Within PBEsol+D3(BJ), triclinic C20H24N4O10 (space group P-1) (remark: doubtful) is found to have a hole conductivity effective mass (directional harmonic mean) of 4.075 m_e.
Within DFT (PBEsol), K2CdSiTe4 (space group Fmm2) is found to have a hole conductivity effective mass (directional harmonic mean) of 0.588 m_e.
hexagonal indium zinc sulfide (space group P-3m1) was studied in rev-vdW-DF2 (remark: doubtful: the gap is so narrow that the bands may be inverted), where its hole conductivity effective mass (directional harmonic mean) equals 2.167 m_e.
Within TM, triclinic C13H6Se12 (space group P-1) is found to have a hole conductivity effective mass (directional harmonic mean) of 0.910 m_e.
tetragonal BaCuPS4 (space group I-4) was studied in PBEsol+D3(BJ) (remark: doubtful), where its hole conductivity effective mass (directional harmonic mean) equals 1.785 m_e.
SnH2F2 (space group C2/c) (at 1 GPa) was studied in rev-vdW-DF2, where its hole conductivity effective mass (directional harmonic mean) equals 1.046 m_e.
Within DFT (r2SCAN), trigonal Ga7AlTe3Se5 (space group P3m1) is found to have a hole conductivity effective mass (directional harmonic mean) of 0.321 m_e.
Within vdW-DF, LaHI2 (space group P63/mmc) is found to have a hole conductivity effective mass (directional harmonic mean) of 1.594 m_e, a G_VRH of 10.13 GPa, an isotropic Young's modulus in the Voigt–Reuss–Hill (VRH) scheme of 25.39 GPa, an elastic stiffness coefficient c11 of 58.03 GPa and an elastic stiffness coefficient c12 of 15.77 GPa.
Within vdW-DF-C09, monoclinic C18H14N2S4 (space group P21/c) (under biaxial strain of +1% in the (100) plane, other dimensions fixed) (remark: doubtful) is found to have a hole conductivity effective mass (directional harmonic mean) of 5.657 m_e.
Within DFT (LDA), monoclinic Sb4SSeTe4 (space group Cm) is found to have a hole conductivity effective mass (directional harmonic mean) of 0.396 m_e.
Within DFT (PBEsol), tetragonal AlBN2 (space group P-4m2) (remark: doubtful) is found to have a hole conductivity effective mass (directional harmonic mean) of 0.891 m_e.
Within r²SCAN+D3(BJ), monoclinic S (sulphur) (space group P21/c) (biaxial ε_∥ = -1%, (010) plane) (remark: doubtful) is found to have a hole conductivity effective mass (directional harmonic mean) of 1.665 m_e.
orthorhombic K2PdSe2 (space group Cmc21) was studied in DFT (PBEsol) (remark: doubtful), where its hole conductivity effective mass (directional harmonic mean) equals 1.504 m_e.
monoclinic Cs2GeBr3Cl2I (space group Cm) was studied in DFT (PBEsol), where its hole conductivity effective mass (directional harmonic mean) equals 0.758 m_e.
Within DFT (r2SCAN), kyanite (Al2SiO5) (space group P-1) (+1% biaxial strain in the (001) plane) (remark: doubtful: a label or description may not fit the structure that was computed) is found to have a hole conductivity effective mass (directional harmonic mean) of 2.551 m_e, an elastic strain energy of 1.991 meV atom⁻¹ and a mean in-plane stress (negative in compression) of 3.813 GPa.
orthorhombic Pb2ZnS2Se (space group Cmc21) was studied in DFT (r2SCAN), where its hole conductivity effective mass (directional harmonic mean) equals 0.758 m_e.
Within rVV10, triclinic C4H8N10O8 (space group P-1) (at p = 2 GPa) (remark: doubtful) is found to have a hole conductivity effective mass (directional harmonic mean) of 3.488 m_e.
BaTiSn2O6 (space group P4mm) was studied in OFR2 (remark: doubtful: it relaxed to a cell whose proportions differ from the given one's by over 8%), where its hole conductivity effective mass (directional harmonic mean) equals 0.677 m_e.
C10H8Cl2F2N2Pt (space group P-1) (at 0.5 GPa) was studied in DFT (LDA) (remark: doubtful), where its hole conductivity effective mass (directional harmonic mean) equals 8.422 m_e.
Within HLE17, K2SrTa2O7 (space group I4/mmm) (remark: doubtful) is found to have a hole conductivity effective mass (directional harmonic mean) of 2.510 m_e.
Within WC, MgZnC2N4 (space group R-3m) (remark: doubtful) is found to have a hole conductivity effective mass (directional harmonic mean) of 1.374 m_e.
Within vdW-DF-C09, triclinic PF4 (space group P1) (remark: doubtful) is found to have a hole conductivity effective mass (directional harmonic mean) of 6.258 m_e.
chalcopyrite CuBSe2 (space group I-42d) (-4.5% biaxial strain in the (001) plane, other dimensions held) was studied in DFT (PBEsol), where its hole conductivity effective mass (directional harmonic mean) equals 0.369 m_e, its median optical transition energy equals 4.740 eV, its elastic strain energy equals 55.45 meV atom⁻¹ and its mean in-plane stress (negative in compression) equals -13.04 GPa.
Within AM05, hexagonal WO3 (space group P6/mmm) (+1.12% shear strain between [1-100] and [0001]) (remark: doubtful) is found to have a hole conductivity effective mass (directional harmonic mean) of 1.802 m_e.